Calculated properties

Crystal & Symmetry & Case & Theory & Result \\
\hline
Sr$_3$Pt$_2$Si$_2$ & Immm, #71 & - & r2SCAN & electrons per atom (filled shells, Pt 5d) 9.3; band centre from the Fermi level (filled shells, Pt 5d) -3.43 eV; electrons per atom (filled shells, Si 3p) 3.3; band centre from the Fermi level (filled shells, Si 3p) -3.12 eV \\
ThCoSb & F-43m & - & r2SCAN & electron density of states mass 2.4 m_e; effective density of conduction states at 300 K 9.4e+19 per cm³; distance to the next conduction band 0.86 eV; hole mass 1.3 m_e; hole density of states mass 5.6 m_e; effective density of valence states at 300 K 3.3e+20 per cm³ \\
IrGeAs & P2$_1$/c, #14 & 193Ir nuclear gamma resonance (NGR) spectrum & r2SCAN & isomer shift against Ir metal (Ir) -0.39 mm/s \\
CsZnBe$_3$F$_9$ & P$\bar{6}$c2, #188 & - & r2SCAN & formation energy -3.3 eV/atom \\